Computed values

Sn2HgSeTe2 in I4/mmm, on the lattice of Pb2HgSeTe2 by DFT (PBEsol) → electronic DOS in a window of about ±0.2 eV centered on the Fermi energy 0.248 states/eV per atom
UIrGa5 in P4/mmm, +0.5% uniaxial strain along [100] by DFT (r2SCAN) → c-axis length 6.664 Å, density 10.39 g/cm^3, mean distance to the closest neighbouring atom 2.655 Å, shortest bond length from U to its first coordination sphere 2.930 Å, distance from U to its farthest first-shell neighbor 3.332 Å, average strain perpendicular to the loading direction -0.096 %; vs experimental value: unstrained UIrGa5 (HoCoGa5 type, P4/mmm): a = 4.317, c = 6.745 Å (diffraction)
C<sub>20</sub>H<sub>18</sub>N<sub>4</sub> in P-1, #2 by HSE06+D3(BJ) (remark: doubtful: the cell isn't fully relaxed) → E<sub>form</sub> 0.01 eV atom⁻¹
KYNiCl<sub>6</sub> in P312, #149 by PBEsol+SOC → largest local magnetic moment (spin contribution) 1.437 μ_B, largest orbital moment magnitude on any atom 0.133 μ_B
NbWGaC in Pm, #6 by DFT (LDA) → electronic DOS in a window of about ±0.2 eV centered on the Fermi energy 0.460 states/eV per atom
MoReS<sub>4</sub> in P-6m2, #187 by HLE17 → electronic DOS in a window of about ±0.2 eV centered on the Fermi energy 0.425 states/eV per atom, DOS spin polarization near E<sub>F</sub> 69.48 %, largest local magnetic moment (spin contribution) 0.813 μ_B
TaRu<sub>3</sub>O<sub>8</sub> in R-3, #148 by hybrid DFT (HSE06) → theoretical band-gap energy 0.00 eV
C9H8BrNS in P-1, triclinic, at 0.5 GPa by rVV10 (remark: doubtful: the cells may differ in a second way, such as a distortion that only some of them made, so their differences needn't come from the stated change) → average electron effective mass 1.97 m0